First-principles data

VMoCo2P4 in P-6m2, #187 by DFT (PBEsol) -> mean atomic volume 12.5 Å³/atom
NbTaLiNaO6 in R3, #146 by PET-OMAD-S (machine-learned potential) -> mean atomic volume 11.4 Å³/atom
Ag5CuSn2 in Pmm2, -1.5% uniaxial strain along [100] by DFT (PBE) -> mean atomic volume 18.6 Å³/atom
InGaAlN3 in P3m1 by DFT (PBE) -> mean atomic volume 12.8 Å³/atom